| Compound | Symmetry | System | Method | Remark | Result |
|---|---|---|---|---|---|
| clean Rh(111) | - | Cl atom (in ClSi; bonded to Si) of reacted SiH3Cl (split into ClSi (on Rh) and 3 × H (on Rh)), surface concentration Γ = 1.01 nm⁻² | PBEsol ΔSCF on r²SCAN+rVV10 geometries | its lab check passed, but had no case like this; other products may be lower | Cl 2p3/2 core-electron binding energy (CEBE) from EF on a scale anchored to one measured line 199.12 eV |
| the gas-phase dissociative ionization e⁻ + BCl(OH)2 → B(OH)2⁺ + Cl + 2 e⁻ | - | - | CCSD(T)//ωB97X-D3(BJ) | not checked against measurements | thermochemical onset at 0 K 12.00 eV |
| ScIr3B | Pm-3m | r2SCAN structure | r²SCAN+SOC | - | ρ₀λ product (constant mean free path approximation) 14.0 ×10⁻¹⁶ Ω m² |
| SiO2 on 4H-SiC(11-20) | - | C vacancy (charge +2; 3.8 Å into the 4H-SiC from the interface; nearest its centre are Si at 2.0 Å, Si at 2.0 Å and Si at 2.0 Å) in a stack | PBEsol on HSE06 geometries | atoms' shifts narrowly missed their lab check; one small model of the interface | defect-induced Si 2p XPS binding energy shift in the initial-state approximation, averaged over the 3 atoms forming the lower-valued of 2 sets located 2.0 Å from the center of the defect 1.47 eV; defect-induced initial-state Si 2p binding-energy shift for one atom 2.0 Å from the defect center (higher-valued of 2 site types at that distance) 1.54 eV; defect-induced C 1s XPS binding energy shift in the initial-state approximation, averaged over the 3 atoms forming the lower-valued of 2 sets located 3.0 Å from the center of the defect 1.10 eV; defect-induced initial-state C 1s binding-energy shift for one atom 3.0 Å from the defect center (higher-valued of 2 site types at that distance) 1.14 eV; defect-induced C 1s XPS binding energy shift in the initial-state approximation, averaged over the 7 atoms forming the lower-valued of 2 sets located 3.1 Å from the center of the defect 1.07 eV; defect-induced initial-state C 1s binding-energy shift for one atom 3.1 Å from the defect center (higher-valued of 2 site types at that distance) 1.23 eV |
| clean Si(100)-p(2×2) with buckled dimers | - | Br atom (bonded to Si of the surface) of reacted HBr (split into Br (on Si) and H (on Si)), surface concentration Γ = 0.85 nm⁻² | r²SCAN ΔSCF on r²SCAN+rVV10 geometries | its lab check passed, but had no case like this; other products may be lower | Br 3d5/2 core-electron binding energy (CEBE) from the adsorbate-free substrate's vacuum level on a scale anchored to one measured line 74.17 eV |
| gaseous Ni(C2H4)(CO)3 | - | name: tricarbonyl(ethylene)nickel | PBE0-D3(BJ)//ωB97X-D3(BJ) | not checked against measurements | adiabatic electron affinity (anion is a weakly bound complex of fragments) 0.63 eV; anion VDE (anion is a weakly bound complex of fragments) 1.37 eV |
| amorphous indium-gallium oxide (1:1 In:Ga) | - | In atom (neighbours O at 2.07, 2.14, 2.19, 2.23, 2.25 and 2.51 Å; nearest metal Ga at 2.98 Å; 4.07 Å from the defect) at an O vacancy (charge +1; the missing O was bonded to 1 In and 2 Ga; nearest metals Ga at 1.7 Å, Ga at 2.0 Å, In at 2.3 Å, In at 3.5 Å and In at 3.5 Å) | LAK on r²SCAN geometries | a learned potential made the glass; this form is never the stable one in HSE06 | spin-up minus spin-down s-electron count in the atomic PAW sphere 0.004 electrons; p-projected spin density integrated over the atomic PAW sphere 0.002 electrons; d spin density integrated over the atom's PAW sphere 0.001 electrons |
| single nitrogen vacancy near the interface of fully strained Al₀.₅Ga₀.₅N on (0001)-oriented GaN | - | GaN side of interface 2, the N-face (0001̄) of GaN facing Al₀.₅Ga₀.₅N, 6.2 Å in, 4 Ga neighbours | HISS | one site in one model; shallow levels aren't counted | energetically favoured charge state with EF at the top of the GaN valence band 3 e; stable charge state at the CBM of GaN -1 e |